First-principles data

We ran r²SCAN on IrPb2NaO6 (space group R3) and found that its electronic DOS at the Fermi energy is 0.23 per eV per atom.
We ran r²SCAN on LaMgPtAl (space group C2/m) and found that its single-crystal elastic constant C44 is 58.5 GPa, its single-crystal elastic constant C55 is 33.9 GPa, its single-crystal elastic constant C66 is 20.8 GPa, its single-crystal elastic constant C15 is -6.1 GPa, its single-crystal elastic constant C25 is 5.1 GPa and its single-crystal elastic constant C35 is -3.7 GPa.
When Bi4Pd15Zr (space group P4/mmm) is calculated with r²SCAN, the mean interband ε″ (800–2500 nm) is 34.
When francisite-type BiCu3O8Se2Br is calculated with r2SCAN+rVV10, the ∂Eg/∂p is 13.0 meV/GPa, the calculated bandgap volume deformation potential αV is -0.88 eV, the calculated volume deformation potential of the minimum direct band gap is -1.34 eV, the d(log moment)/d(log volume) is 0.07 and the bulk modulus B is 67.6 GPa.
When FrClF3 (space group I4/mmm) is calculated with r²SCAN, the electron density-of-states effective mass is 15 m_e, the effective conduction band density of states (300 K) is 1.5e+21 cm^-3, the E_CB2 − E_CB1 is 0.03 eV, the effective mass of holes is 4.1 m_e, the valence band DOS mass is 13 m_e and the valence band effective density of states Nv at 300 K is 1.1e+21 cm^-3.
When InPdBa (space group P213) is calculated with r²SCAN, the number of electrons in occupied 5p states per Ba atom is 6.0, the centroid of the occupied Ba 5p PDOS (EF = 0) is -14.08 eV, the number of electrons in occupied 4d states per Pd atom is 9.5, the centroid of the occupied Pd 4d PDOS (EF = 0) is -2.91 eV, the number of electrons in occupied 5s states per In atom is 1.5 and the centroid of the occupied In 5s PDOS (EF = 0) is -5.34 eV.
When Rb2SrPuO4 (space group P2/m) is calculated with r2SCAN+U, the number of electrons in occupied 4p states per Rb atom is 5.9, the mean energy of the filled rubidium 4p states measured from the valence band edge is -11.15 eV, the number of electrons in occupied 6d states per Pu atom is 1.5, the mean energy of the filled plutonium 6d states measured from the valence band edge is -2.79 eV, the number of electrons in occupied 5f states per Pu atom is 4.8 and the mean energy of the filled plutonium 5f states measured from the valence band edge is -1.03 eV.
When RuTa3 (space group Pm-3n) is calculated with r²SCAN, the plasma frequency ωp is 4.60 eV, the rms electron group velocity at EF is 4.66 ×10⁵ m/s and the resistivity–mean free path product (ρλ) is 11.5 ×10⁻¹⁶ Ω m².